Al on GaP(001) | r2SCAN with HSE06 band edges (remark: this method failed a lab check: a barrier's change between two contacts on one III–V crystal; this method failed a lab check: a barrier's change between two nitrides or other such compounds on Si or Ge) | electron barrier: 1.29 eV | hole barrier: 0.940 eV; vs lab value: Al on GaP: Schottky barrier for electrons 1.05 eV (300 K, n-type), Schottky barrier for holes 1.17 eV (interface Fermi level above valence band maximum)
Sr₂PdSn₆ (Cmce, orthorhombic) | DFT-PBEsol | density: 6.64 g/cm³ | energy above competing phases: 22 meV/atom | states at Fermi level: 0.33 per eV per atom